Computed values

| formula | symmetry | case | functional | remark | result |
|---|---|---|---|---|---|
| zinc-blende BN | - | Be_B defect | r2SCAN | - | unpaired electron number in the q = 0 state 1; unpaired electron number in the q = -1 state 0.0 |
| trigonal Te | No. 152 | Ruᵢ defect | r2SCAN+rVV10 | the spin is unsure; a lower state may be missing | unpaired electron number in the q = +2 state 0.0; unpaired electron number in the q = +1 state 1; unpaired electron number in the q = -1 state 1; local magnetic moment on the Ru atom in charge state +1, within its PAW sphere 0.32 μ_B; local magnetic moment on the Ru atom in charge state -1, within its PAW sphere 0.50 μ_B |
| zinc-blende GaP | F-43m | Cl on P's site | r2SCAN | - | unpaired electron number in the q = +2 state 0.0; unpaired electron number in the q = +1 state 1; unpaired electron number in the q = 0 state 0.0; unpaired electron number in the q = -1 state 1; unpaired electron number in the q = -2 state 0.0; local magnetic moment on the Cl atom in charge state +1, within its PAW sphere 0.05 μ_B |
| alpha-quartz GeO₂ | No. 152 | Fe_Ge defect | r2SCAN | - | unpaired electron number in the q = +2 state 2; unpaired electron number in the q = +1 state 3; unpaired electron number in the q = 0 state 4; unpaired electron number in the q = -1 state 5; local magnetic moment on the Fe atom in charge state +2, within its PAW sphere 1.41 μ_B; local magnetic moment on the Fe atom in charge state +1, within its PAW sphere 2.37 μ_B |